Computed values

CaIr2Al2 (space group P4/mbm, tetragonal); r²SCAN; magnitude of the Ir quadrupole coupling constant: 533 MHz; highest-frequency Ir NQR line: 306 MHz